First-principles data

DFT-PBEsol run on Al₂B₃N₄P [Imm2] finished: bulk modulus = 237 GPa